Simulation summary

| formula | space group | system | functional | remark | result |
|---|---|---|---|---|---|
| gold bismuth arsenide (AuBi2As) | - | (11-20) film, approximately 10 Å thick, indexed in the ordered unit cell, with Cu on the outermost Au sites | HSE06 hybrid DFT | doubtful | density of states within about 0.2 eV of the Fermi level 0.354 states/eV per atom |
| zirconium gold germanide (Zr2AuGe2) | P4/mbm | (100) facet, 10.2 Å thin film | DFT (PBEsol) | - | density of states within about 0.2 eV of the Fermi level 0.695 states/eV per atom |
| intermetallic Ca4ZnAl | P4/mmm | (110) facet, 10.4 Å thin film | OFR2 | doubtful | density of states within about 0.2 eV of the Fermi level 0.804 states/eV per atom |
| intermetallic ZrCu3 | P6_3/mmc | (0001) facet, 10.4 Å thin film | DFT (PBEsol) | - | density of states within about 0.2 eV of the Fermi level 0.773 states/eV per atom |
| barium calcium indium antimonide (Ba2CaIn2Sb4) | C2/m | (010) facet, 10.2 Å thin film | DFT (PBEsol) | doubtful | density of states within about 0.2 eV of the Fermi level 0.297 states/eV per atom |
| YbMn2Ge2 | I4/mmm | (100) surface, 7.8 Å film | HISS | - | density of states within about 0.2 eV of the Fermi level 0.354 states/eV per atom; spin polarisation near the Fermi level 20.95 %; largest spin moment on one atom 3.931 μB |
| intermetallic RhCu2In | I-4m2 | (100) facet, 5.8 Å thin film | r2SCAN+SOC | - | density of states within about 0.2 eV of the Fermi level 0.351 states/eV per atom |
| calcium nickel germanide (Ca2Ni2Ge) | - | (100) film, approximately 9 Å thick, indexed in the ordered unit cell, with Ba on the outermost Ca sites | r2SCAN meta-GGA | - | density of states within about 0.2 eV of the Fermi level 0.613 states/eV per atom |
| CeRhPb | P-62m | (10-10) surface, 13.1 Å film | DFT (PBEsol) | - | density of states within about 0.2 eV of the Fermi level 2.050 states/eV per atom; spin polarisation near the Fermi level 42.34 %; largest spin moment on one atom 0.635 μB |
| LaSn | Cmcm | - | HSE06 hybrid DFT | - | density of states within about 0.2 eV of the Fermi level 0.580 states/eV per atom; mean Fermi velocity 4.357 10⁵ m/s |
| intermetallic TaPd3 | - | (10-10) film, ~14 Å thick ({10-10} of the parent hexagonal lattice), outermost Pd replaced by Au | DFT (PBEsol) | - | density of states within about 0.2 eV of the Fermi level 0.627 states/eV per atom |
| intermetallic PtCu4 | I4/mmm | (110) facet, 5.8 Å thin film | r2SCAN meta-GGA | - | density of states within about 0.2 eV of the Fermi level 0.416 states/eV per atom |
| intermetallic TaMoNiAl | F-43m | - | DFT-LDA | - | density of states within about 0.2 eV of the Fermi level 0.524 states/eV per atom; mean Fermi velocity 2.414 10⁵ m/s |
| strontium indium aluminum germanide (SrInAlGe2) | P3m1 | - | HSE06 hybrid DFT | - | density of states within about 0.2 eV of the Fermi level 0.054 states/eV per atom |
| Zr4C3P | R-3m | - | DFT (PBEsol) | - | density of states within about 0.2 eV of the Fermi level 0.172 states/eV per atom; shear modulus (Hill average) 145.9 GPa; Young's modulus (Hill average) 354.2 GPa; elastic constant C11 389.3 GPa; elastic constant C12 107.1 GPa; elastic constant C13 123.9 GPa |
| manganese cobalt germanide (MnCoGe) | P6_3/mmc | (10-10) facet, 13.9 Å thin film | DFT (PBEsol) | - | density of states within about 0.2 eV of the Fermi level 0.805 states/eV per atom; spin polarisation near the Fermi level -17.46 %; largest spin moment on one atom 2.677 μB |